compound; space group; case; theory; remark; result
the reaction CH3OH* → CH2OH* + H* on Mo(321) precovered with 3.0 (CH3)3CN per nm²; -; 1.67 nm² cell; harmonic transition-state theory on optB88-vdW//rev-vdW-DF2; "the same calculation in rev-vdW-DF2 missed its lab check on clean surfaces' barriers; the layer has a lower arrangement that the search missed; the layer rearranges into a higher form than its reference, and a lower one may exist; the search may have missed a lower arrangement of the layer; any barrier to entering the layer is left out"; log10(reaction probability per collision from the gas) at 300 °C, site blocking by the layer ignored -3.4
RhSi; Pnma; Ta migration by the vacancy mechanism, on Rh's site, paired with a vacancy of Rh, axes b < a < c, rich limits set by the pure elements or spontaneous vacancies, ignoring other compounds; DFT (r2SCAN); "this method missed its lab check; may not be converged with the cell's size; an upper bound; diffusion in real samples may be far faster"; "diffusion activation energy at the equilibrium vacancy concentration under Rh-rich conditions 5.53 eV; diffusion activation energy at the equilibrium vacancy concentration under Si-rich conditions 3.84 eV"
Si(100)-(2×1), with one H on each dimer atom; -; "etch step (*O)(*Si)(*SiH)SiH + HCl(g) → (*O)(*SiH)SiHCl + *SiH (HCl breaking the Si-Si back bond; O inserted in one of its back bonds), 1.18 nm² cell"; HSE06-D3(BJ)//r²SCAN+rVV10 with a ωB97M-V cluster correction; not checked against measurements; initial-state adsorption energy E_ad (negative for binding) -0.30 eV
Pt; Fm-3m; Ar on Pt's site at the 1/2⟨110⟩ 60° dislocation, Burgers vector 1/2⟨110⟩, line along ⟨110⟩, glide plane (111), one defect per 8.3 Å of line; RPBE on PBEsol geometries; the same calculation in r2SCAN missed its lab check in other metals; defect–dislocation binding energy, positive for attraction 1.82 eV
HfN; Fm-3m; Be on Hf's site, rich limits set by the pure elements or spontaneous vacancies, ignoring other compounds; RPBE on r²SCAN geometries; not checked against measurements; "heat of solution of bulk beryllium at the Hf-rich limit 1.75 eV; heat of solution of bulk beryllium at the N-rich limit 0.99 eV"
first intermediate in the aqueous cleavage of the Si-P bond of SiF3-PH2 (a cluster model of phosphorus-doped silicon) by OH⁻; -; "3 further explicit waters, etchant at 1 mol/L, associative path; at this point: adduct"; B3LYP-D4/C-PCM; -; "Si-P bond distance (bond to the leaving group) 2.275 Å; Si–O distance to the incoming group 1.669 Å; entering group–reaction centre–leaving group bond angle 126 degrees"
amorphous Al3O3N; -; reaction Al-N + H2 → Al-H + H-N of one molecule with one Al-N bond, at one 1.97 Å bond picked as typical, with the attacked Al bonded to 3 O and 2 N, and the leaving N to 4 Al at angles of 88°, 98° and 124° to the bond; r²SCAN+rVV10; "not checked against measurements; a learned potential made the glass; other bonds change too; the search is unsure in glasses with a metal"; energy of the molecular precursor state relative to the gas-phase molecule plus the empty glass 0.95 eV
Ga dangling bond back-bonded to three N atoms near the interface of SiO2 on the polar faces of Al0.25Ga0.75N; -; 0.6 Å into the Al0.25Ga0.75N from interface 1, the metal face, (0001), of Al0.25Ga0.75N against SiO2, total charge 0, reaction: among the atoms of Ga-H + H2O, a step that breaks Ga-H and O-H and forms Ga-O and H-H; r²SCAN + harmonic transition-state theory; "one path at one site in one model; a more direct path may be much lower; only H's modes are counted, with one too many at the saddle; no tunnelling; not checked against measurements"; "ratio of forward rate constants for H and D, k_f(H)/k_f(D), at 125 °C 1.3; ratio of forward rate constants for H and D, k_f(H)/k_f(D), at 400 °C 1.1"
hafnon (HfSiO4); -; (H_i–Ti_Hf) defect complex, charge 0, C1 symmetry, atom: the defect's H, with 1 O as neighbours; DFT (r2SCAN); -; "largest principal self-force constant with all other atoms frozen 40.4 eV/Å²; second-largest eigenvalue of the single-atom Hessian (all other atoms frozen) 4.23 eV/Å²; smallest eigenvalue of the on-site force-constant matrix with all other atoms held fixed 1.90 eV/Å²; harmonic zero-point energy difference (H minus D) 90 meV"
the gas-phase dissociative electron attachment e⁻ + BMe2(SiMe3) → BMe2⁻ + SiMe3; -; -; CCSD(T)//ωB97X-D3(BJ); not checked against measurements; thermochemical threshold E_th(0 K) 3.50 eV
vapor-phase ligand metathesis of GeH3CH2CH3 with Zn(C2H5)2 giving GeH2(CH2CH3)2 and ZnH(C2H5); -; -; transition-state theory with Eckart tunneling on r²SCAN-D4//ωB97X-D3(BJ); not checked against measurements; "log10 of the bimolecular rate constant in cm³/(molecule·s) at 100 °C (high-pressure limit) -33.4; log10 of the bimolecular rate constant in cm³/(molecule·s) at 200 °C (high-pressure limit) -29.7; log10 of the bimolecular rate constant in cm³/(molecule·s) at 300 °C (high-pressure limit) -27.3; log10 of the bimolecular rate constant in cm³/(molecule·s) at 400 °C (high-pressure limit) -25.5"
Al; Fm-3m; randomly placed Co atoms on Al sites, 12.0 per 100 lattice sites, begun with parallel moments; DFT (PBEsol); -; "ρ_calc 3.43 g/cc; volumetric strain with respect to the ideal crystal with an equal number of sites (error bar of at least 0.5 percentage points) -8.0 %"
elementary step *Al(CH3)3Cl + *WO2Cl → *Al(CH3)2Cl + *WO2(CH3)Cl on the W(110) surface; -; -; harmonic transition-state theory on r²SCAN+rVV10//rev-vdW-DF2; "the same calculation in rev-vdW-DF2 missed its lab check on barriers; a bond is so stretched that an adsorbate may be little more than its pieces; only an estimate, as no saddle converged"; "log10 k_fwd (s⁻¹ per site, unit coverages) at 200 °C 2.4; log10 k_fwd (s⁻¹ per site, unit coverages) at 300 °C 4.0; log10 k_fwd (s⁻¹ per site, unit coverages) at 400 °C 5.2"
wurtzite Al0.86B0.14N(0001) film sandwiched between two Pt(111) electrodes under short-circuit boundary conditions; -; single-domain ordered-alloy slab with 8 cation planes, minority cations forming zigzag chains, fcc platinum strained to fit the slab, atomically abrupt interfaces; PBEsol on r²SCAN+rVV10 geometries; "the same calculation in HSE06 missed its lab check; an electrode reconstructed"; "electron barrier height for polarization directed away from the interface 3.33 eV; Φ_n (P pointing toward the interface) 3.29 eV; Φ_p (P pointing away from the interface) 1.13 eV; hole injection barrier at the electrode to which the polarization points 1.17 eV"
CH3OH* → CH2OH* + H* on Ru(0001) precovered with 2.9 PF3/nm²; -; surface cell area 1.02 nm²; r²SCAN+rVV10//rev-vdW-DF2; "the same calculation in rev-vdW-DF2 missed its lab check on clean surfaces' barriers; any barrier to entering the layer is left out"; E_TS relative to the gas-phase reactant -0.38 eV
vertical heterostructure of one SnS2 monolayer on one polar α-In2Se3-type Ga2Se3 monolayer; -; 1×1 on 1×1 cells, the polar layer strained to fit; r²SCAN+rVV10; not checked against measurements; magnitude of the electrostatic potential step across a lone α-In2Se3-type Ga2Se3 layer on this lattice 1.361 V
clean, dimerized Si0.5Ge0.5(100) with p(2x2) dimer buckling; -; "surface Si atom (bonded to Si and 2 Ge, and to O of the adsorbate; 0.6 Å below the adsorbate-free surface's top heavy atom) beside reacted AlMe2(OiPr) (split into C4H10AlO (on Ge and Si) and CH3 (on Si)), adsorbed at an areal density of 0.82/nm²"; r²SCAN+rVV10; "one random arrangement of the alloy; other products may be lower"; "bond length d(Si-Si) 2.38 Å; smallest bond length d(Si–Ge) 2.42 Å; largest bond length d(Si–Ge) 2.50 Å; bond length between surface Si and adsorbate O 1.81 Å"
trigonal Te; P3121; interstitial As; DD-RSH-CAM; "an unsure finite-size correction; a lower state may be missing; spin-orbit coupling matters here, and is left out; a charge may not be stable; this method missed its lab check"; "(+3/+1) CTL above the VBM 0.00 eV; (+3/+1) CTL below the CBM 0.41 eV; (+1/0) CTL below the CBM 0.14 eV; (0/-1) CTL below the CBM 0.12 eV"
A-type La2O3; -; (Si_La–Al_La) defect complex, lowest formation energy configuration for each q; DFT (r2SCAN); "depends on the cell's size; not checked against measurements"; "relaxation volume (charge state -1, electron reservoir at the VBM) 1.4 Å^3; trace of the relaxation volume tensor for q = -1, E_F at the CBM 1.1 Å^3; formation energy shift per percent of tensile biaxial (001) strain, q = -1, at E_F = E_V 126 meV/%; strain derivative of the defect formation energy for uniaxial stress along [100] (tensile strain positive), charge state -1, E_F at the VBM, minimum over defect orientations 9 meV/%; maximum strain derivative of the defect formation energy over orientations, uniaxial tension along [100], charge state -1, Fermi level at the VBM 53 meV/%"
a-In-Ga-O (cation ratio In:Ga = 2:1); -; "O atom (bonded to 3 Ga; 2.63 Å from the defect) at interstitial H (charge -1; as H on metal; nearest metals Ga at 1.5 Å, In at 2.5 Å, Ga at 2.6 Å, Ga at 3.1 Å and In at 3.4 Å)"; LAK on r²SCAN geometries; "such values missed their lab check; a learned potential made the glass; usually not the lowest form at this charge; includes a lasting rearrangement of the glass"; nuclear quadrupole coupling constant C_Q of ¹⁷O 5.13 MHz
MgO; -; (Ti_Mg–Ga_Mg) defect complex, charge 0, spin 1/2, about C2v symmetry, nucleus: O with 1 Ga at 2.08 Å and 5 Mg at 2.12 to 2.15 Å, 4.35 Å from the atom with the most spin, mean of 2 alike; PBEsol on HSE06 geometries; this charge is never the stable one; "a_iso(¹⁷O) 11.5 MHz; ¹⁷O dipolar hyperfine coupling T (A∥ = a_iso + 2T) 1.08 MHz; ¹⁷O nuclear quadrupole coupling e²Qq/h -1.91 MHz; spin density integrated over the atom's Voronoi cell -0.009 electrons"
polar Pca2_1 Hf0.5Zr0.5O2(001) slab between the (110) faces of two tungsten electrodes shorted together; -; 8 cation planes thick, ordered alloy, bcc W strained to fit the film, abrupt single-domain model, polarization counted from cubic fluorite, with Ti in place of the metal of the electrode's first plane at its top interface, polarized away from the top interface, at the interface that the polarization points toward; r²SCAN+rVV10; not checked against measurements; "areal density of contacts between hafnium in the film and tungsten in the electrode 15.1 per nm²; d_min(Hf_film–W_electrode) 2.83 Å; mean interfacial bond length between film Hf and electrode W 3.29 Å"
MgZn7Se8; F-43m; Cl on Se's site, an ordered alloy, on the 16e site with 3 Zn + 1 Mg neighbours at a mean 2.47 Å; DD-RSH-CAM; this method missed its lab check; "most positive thermodynamically stable charge state 1 e; lowest thermodynamically stable charge state 0.00 e"
amorphous In-Zn oxide (In:Zn = 1:5); -; "O atom (bonded to 3 In and 1 Zn; 3.41 Å from the defect) at an O vacancy (charge +2; the missing O was bonded to 1 In and 3 Zn; nearest metals Zn at 2.4 Å, Zn at 2.5 Å, Zn at 2.7 Å, Zn at 3.1 Å and In at 3.1 Å)"; LAK on r²SCAN geometries; "such values missed their lab check; a learned potential made the glass; includes a lasting rearrangement of the glass"; nuclear quadrupole coupling constant C_Q of ¹⁷O -2.69 MHz
Co(tmeda)Cl2* + SiH3* -> Co(tmeda)Cl* + SiH3Cl* on the Co/Si-terminated (110) surface of CoSi2; -; tmeda: tetramethylethylenediamine; harmonic transition-state theory on r²SCAN+rVV10//rev-vdW-DF2; "the same calculation in rev-vdW-DF2 missed its lab check on barriers; only an estimate, as no saddle converged; further bonds break past the saddle"; "log10 k_fwd (s⁻¹ per site, unit coverages) at 200 °C 9.1; log10 k_fwd (s⁻¹ per site, unit coverages) at 300 °C 10.2; log10 k_fwd (s⁻¹ per site, unit coverages) at 400 °C 10.9; log10(k_rev/s⁻¹) at 300 °C, per site at unit coverages 13.1"
bare (0001) surface of β-Si3N4; -; "etch step *Si + *NH2 + HBr(g) → *Si-Br + NH3(g) (HBr turning NH2 into NH3; once the site has reacted with 2 HBr), 1.50 nm² surface cell"; transition-state theory on rev-vdW-DF2//r²SCAN+rVV10; "not checked against measurements; the surface is metastable, as it has a lower form"; "base-10 logarithm of the reaction rate in s⁻¹ per unoccupied site, starting from the gaseous reactant at 1 Torr and 250 °C 4.0; base-10 logarithm of the reaction rate in s⁻¹ per unoccupied site, starting from the gaseous reactant at 1 Torr and 600 °C 3.6; log10(k/s⁻¹) for barrier crossing from the adsorbed state at 25 °C 2.3; log10(k/s⁻¹) for barrier crossing from the adsorbed state at 250 °C 6.9; log10(k/s⁻¹) for barrier crossing from the adsorbed state at 600 °C 9.4"
a-In–Ga–Zn–O with cation ratio In:Ga:Zn = 4:1:1; -; "O atom (of a hydroxyl; neighbours Zn at 2.06 Å (which has 4 O), Zn at 2.15 Å (4 O), In at 2.25 Å (6 O); H at 0.973 Å; 0.97 Å from the defect) at interstitial H (charge +1; as a hydroxyl; nearest metals Zn at 2.4 Å, Zn at 2.5 Å, In at 2.6 Å, Ga at 2.6 Å and Ga at 2.8 Å)"; LAK with a full core hole on r²SCAN geometries; "such values missed their lab check; a learned potential made the glass"; "oxygen K-edge absorption threshold shift ΔE relative to the same atom in the absence of the defect 2.38 eV; O K-edge XANES centroid shift (same atom, with defect minus without) 0.67 eV"
4H-SiC; -; (S_C–Ga_Si) defect complex, 4H polytype, charge 0, spin 1/2, on the hexagonal site of C and the hexagonal site of Si, about C1 symmetry, nucleus: C with 4 Si at 1.84 to 1.89 Å, 1.84 Å from the atom with the most spin; hybrid DFT (HSE06); "may not be the lowest state of this charge; the cell is far too small for this state; sensitive to the k-mesh; rough, as it's sensitive to the k-mesh"; "A(¹³C) principal value (smallest in magnitude) 40.1 MHz; ¹³C hyperfine tensor eigenvalue with the second-largest absolute value 41.8 MHz; ¹³C hyperfine tensor eigenvalue with the largest absolute value 42.3 MHz; part of the ¹³C hyperfine constant a_iso due to core-electron spin polarization 2.37 MHz"
CO loss from RhCl(CO)* to give RhCl* and CO* on Rh(211) with a pre-existing adlayer of 5.6 CO per nm²; -; surface cell area 1.07 nm²; r²SCAN+rVV10//rev-vdW-DF2; "the same calculation in rev-vdW-DF2 missed its lab check on clean surfaces' barriers; an adsorbed state may be short-lived; the saddle has no imaginary mode on a rigid slab; the saddle is mainly another motion than the bond's breaking; the slab's lower magnetic state isn't used"; forward activation barrier from the adsorbed reactant 0.10 eV
interstitial O defect in the near-interface region of a HfO2/SiO2/Si0.5Ge0.5(001) stack with the Si0.5Ge0.5 strained to match Si; -; d = 0.8 Å from interface 1 (upper Si0.5Ge0.5(001)/a-SiO2 interface) into amorphous SiO2, q = 0: 2 Si neighbours, q = -2: 2 Si neighbours; hybrid DFT (HSE06); "one site in one model; includes a wider rearrangement of the stack; its rebonding leaves an atom further out short of a bond; not converged with the cell's size; its depth differs with its charge; this method missed its lab check; includes rebonding"; "defect level above the Si0.5Ge0.5 VBM for a change of charge from -1 to -2 with atoms frozen in the initial-state geometry 1.17 eV; Franck-Condon relaxation energy in charge state -2 after the vertical transition from -1 0.43 eV; configuration coordinate displacement ΔQ for the -1/-2 transition 31.4 amu^½ Å"
bromellite (BeO); -; B_Be center, total spin moment of 0 μB in the -3 charge state and 1 μB in the -4 charge state, with a metastable structure in the -3 charge state; DD-r²SCAN + one-dimensional multiphonon theory with HSE06 coupling; "the same atoms are lower as another defect; an unsure charge correction; the repulsion is overstated; such values missed their lab check badly, and real capture can be far faster"; direct nonradiative multiphonon electron capture cross section at T = 300 K, initial charge state -3 1.7e-23 cm²
solid Ru(C20H28) (C20H28 has SMILES CC(C)(C)C([c-]1cccc1)C([c-]1cccc1)C(C)(C)C); -; molecular crystal, space group P21212, 2 formula units per primitive cell, an ordered model of a disordered crystal; rev-vdW-DF2; "this method missed its lab check on differences between like compounds; this functional's sublimation energies depend on the pseudopotentials"; "sublimation energy excluding zero-point and thermal contributions 121.8 kJ/mol; subl. enthalpy (298 K) 117.5 kJ/mol; energy required to separate the crystal into isolated molecules frozen at their crystal geometry 125.8 kJ/mol; energy change on relaxing an isolated molecule from its crystal geometry -4.0 kJ/mol"